First-principles data

* orthorhombic Al3AsSb2 in Pmm2: GGA-PBEsol electron band mass 0.15 mₑ
* trigonal ordered Ba0.5Ca0.5AgAs in P-3m1: HSE electron band mass 0.05 mₑ
* orthorhombic Ca2TaNO3 in Cmcm: WC electron band mass 0.27 mₑ
* CaZnSSe in P-4m2: N12 electron band mass 0.24 mₑ
* rhombohedral BeZn4S3Se2 in R3m: HSE electron band mass 0.20 mₑ
* rhombohedral Zn3GaAlO6 in R3m: r²SCAN electron band mass 0.26 mₑ
* rhombohedral ordered In0.5GaAl0.5O3 in R-3: r²SCAN+D3(BJ)-ATM electron band mass 0.29 mₑ
* Na2CdSnSe4 in I-4: r²SCAN electron band mass 0.26 mₑ
* monoclinic ordered Mg0.5Zn0.5Se0.75Te0.25 in Cm: r²SCAN electron band mass 0.17 mₑ
* rhombohedral AgIO3 in R3m: r²SCAN electron band mass 0.58 mₑ
* ZnTa2O6 in P42/mnm: OFR2 electron band mass 0.94 mₑ
* ScVO4 in Cmcm: DFT-LDA electron band mass 1.04 mₑ
* Ca2HgZnSe4 in R3m: HSE electron band mass 0.16 mₑ
* tetragonal Cs2TeF4Cl2 in I4/mmm: r²SCAN+D4 (remark: doubtful) electron band mass 1.82 mₑ
* tetragonal Ca4PAsO in I4mm: mBEEF electron band mass 0.35 mₑ
* rhombohedral ordered In0.6Al0.4P0.4As0.6 in R3m: DFT-LDA (remark: doubtful: the gap is so narrow that the bands may be inverted) electron band mass 0.04 mₑ